orthorhombic intermetallic Y2ScHf3Ir6 (#71) was studied in LDA (remark: doubtful: it includes the strain energy of another functional's geometry), where its E_mix (ref. ScHfIr2 and YHfIr2, both I4/mmm) equals 3.424 meV/atom.